In2MnZnF6 (space group Fm-3m) by LDA+U -> orientationally averaged effective hole mass (harmonic average) 1.613 m0, highest spin moment of any atom 4.540 μ_B, arithmetic mean of the Voigt and Reuss shear moduli 24.67 GPa, Young's modulus (Voigt–Reuss–Hill average) 67.80 GPa, elastic tensor component C11 143.2 GPa, elastic tensor component C12 63.01 GPa
trigonal NbSn2S2Se4 (space group P3m1) by r²SCAN+rVV10 (remark: without LO-TO splitting) -> top zone-centre optical mode 351 cm^-1
monoclinic AlSn2GeC3N (space group Pm) by DFT-LDA -> atomic volume 13.3 Å^3/atom
Co2NiGe2 (space group R3m), at 4 GPa by r²SCAN -> lowest ω_opt(Γ) (< 0 if imaginary) 136.8 cm^-1
Ag3PS4 (space group P-43m) by r²SCAN-L -> E_form -0.21 eV per atom
AlB2-type ScB2, +3% uniaxial strain along [0001] by SevenNet-0 (machine-learned potential) -> lowest ω_opt(Γ) (< 0 if imaginary) 293.9 cm^-1
ε-Ag3Sn (space group Pmmn) by DFT-LDA -> near-Fermi-level density of states (DOS, window half-width ≈ 0.2 eV) 0.250 states/eV per atom
Sr3CeHg4 (space group Im-3m) by PET-OMat-S (machine-learned potential) -> E_form -0.47 eV per atom